First-principles data

- (101)-oriented α-cristobalite SiO₂ with a single-silanol surface concentration of 4.9 × 10¹⁴ cm⁻², surface O atom (bonded to Si, and to Hf of the adsorbate; 0.2 Å above the adsorbate-free surface's top heavy atom) beside the adsorbed product of the step O-Hf(MeCp)2(OMe)* + H → O-Hf(MeCp)2* + MeOH (earlier: Hf(MeCp)2Me(OMe) binds at O-H and loses Me as CH4), coverage 0.61 per nm²: r2SCAN ΔSCF on r2SCAN+rVV10 geometries (remark: its lab check passed, but had no case like this; the product may have lower forms) O 1s binding energy (referenced to the vacuum level of the adsorbate-free surface, calibrated to one measured line) 536.38 eV, O 1s BE shift from the substrate signal -1.60 eV, initial-state contribution to the substrate-referenced oxygen 1s binding-energy shift -0.87 eV, final-state contribution to the O 1s core-level shift relative to the substrate peak -0.73 eV